DFT results

Compound & Space group & Functional & Remark & Result & experiment \\
\hline
HBr (hydrogen bromide) & Cmc2_1 & HSE06 & - & calculated smallest direct gap 6.21 eV; theoretical density 2.26 g/cc & HBr (cubic, Fm-3m): density 2.78 g/cm³ (100 K) \\
Hf2ZnN & P6_3/mmc & r²SCAN & - & magnetic moment per atom 0.00 μB/atom & - \\
AgBiO3 (silver bismuthate) & R-3 & r²SCAN & - & E_f -0.66 eV per atom & - \\
KIrH4 & P4/mmm & r²SCAN & - & calculated E_gap 0.00 eV & - \\
PrRh3B2 & P6/mmm & GGA-PBEsol & 4f moments left out & magnetic moment per atom 0.00 μB/atom & - \\
Sr2Be5P7 & P-4m2 & r²SCAN & - & theoretical density 3.02 g/cc; energy relative to the most stable decomposition products 196 meV atom⁻¹; N(E_F) 0.22 per eV per atom & - \\
HgPSeS2 & P-1 & r²SCAN & - & electron density-of-states effective mass 0.55 mₑ; lightest principal electron mass 0.32 mₑ; electron effective mass in the heaviest direction 1.23 mₑ; energy separation to the next conduction band at the CBM 0.73 eV; density of states effective mass of holes m_dh 1.22 mₑ; hole effective mass in the lightest direction 0.42 mₑ & - \\
LaThN2Cl & P3m1 & r²SCAN & - & E_f -2.16 eV per atom & - \\